Simulation summary

With r2SCAN meta-GGA, we obtain for a neutral Ba vacancy (next to 6 S) in Ba3OS2 [P-3m1] (24-atom cell, from the pure elements) an E_f of 7.89 eV.
With HSE06 hybrid DFT, we obtain for a neutral Rb monovacancy in Rb2NbSeCl5 [I4mm] (36-atom cell, from the pure elements) (remark: doubtful: it includes the strain energy of another functional's geometry) an E_f of 5.13 eV.
Calculations on a neutral H interstitial in HfSnS2Te2 [P-3m1] (24-atom cell, from the pure elements) with OFR2 (remark: doubtful: it includes the strain energy of another functional's geometry) yield an E_f of 0.54 eV.
With HSE06 hybrid DFT, we obtain for a neutral Al-on-Au antisite (12-fold site) in Au7Al3 [P63mc] (40-atom cell, Al-rich) (remark: doubtful: it includes the strain energy of another functional's geometry) an E_f of -0.19 eV.
With DFT (PBEsol), we obtain for a neutral N vacancy in K2TiWN4 [I-4] (40-atom cell, from the pure elements) an E_f of 3.00 eV.
Calculations on a neutral P monovacancy (site 5 of 7) in InGaAl5P7 [R3m] (42-atom cell, from the pure elements) with HSE06 hybrid DFT (remark: doubtful: it includes the strain energy of another functional's geometry) yield an E_f of 4.56 eV.
Calculations on a neutral Ag monovacancy in Mg5AgZn2 [Fmmm] (32-atom cell, from the pure elements) with DFT-LDA (remark: doubtful: it includes the strain energy of another functional's geometry) yield an E_f of 1.28 eV.
With DFT (PBEsol), we obtain for a neutral Nb antisite on the Al site in Nb3Ru4Al [P4/mmm] (32-atom cell, from the pure elements) an E_f of 1.41 eV.